According to DFT-r2SCAN, cubic Laves phase Co2Sc has a DOS near E_F (about ±0.2 eV) of 0.928 states/eV per atom, a near-E_F spin polarization of -59.09 % and a largest on-site spin moment of 1.441 μ_B.

At the rSCAN level, HfWC2 in R-3m (remark: doubtful: it includes the strain energy of another functional's geometry) shows an E_f of -0.60 eV atom⁻¹.